Calculated properties

formula & space group & theory & result \\
\hline
TlBa2AcO5 & Cmc21 & r2SCAN & occupation n_6s per Tl atom 0.9; occupied Tl 6s band centre relative to the VBM -5.29 eV; occupation n_6p per Tl atom 0.8; occupied Tl 6p band centre relative to the VBM -2.56 eV; occupation n_5p per Ba atom 5.9; occupied Ba 5p band centre relative to the VBM -10.94 eV \\
Ba$_2$MgPd$_4$Bi$_3$ & P$\bar{4}$m2 & r²SCAN+rVV10 & occupation n_5p per Ba atom 6.0; E$_F$-referenced center of mass of the occupied Ba 5p partial DOS -13.64 eV; occupation n_4d per Pd atom 9.5; E$_F$-referenced center of mass of the occupied Pd 4d partial DOS -2.96 eV; occupation n_6s per Bi atom 1.7; E$_F$-referenced center of mass of the occupied Bi 6s partial DOS -11.21 eV \\
BaEr$_2$ZnO$_5$ & Pnma & r2SCAN & occupation n_2p per O atom 5.1; occupied O 2p band centre relative to the VBM -2.16 eV \\
YBi$_2$NpO$_8$ & Cmmm & r2SCAN & theoretical E$_g$ 0.30 eV \\